With DFT-PBE, we obtain for the (11$\bar{2}$0) surface of NiAs-type nickel bismuthide (4.1 Å film) an E$_{surf}$ of 0.66 J/m^2.
Calculations on $\mathrm{Fe_{Ni}}$ in gamma-nickel (1 in 27) with DFT-PBEsol yield a unit-cell parameter a of 3.466 Å, a mean dopant-site bond length (CN = 12) of 2.445 Å and a relative change in mean atomic volume of 0.267 %.